## germanium-III (001), 5.3 Å film, hydrogen-capped
PET-OMAD-S (machine-learned potential) results
γ (relative to bulk and molecular H2): 0.409 J m-2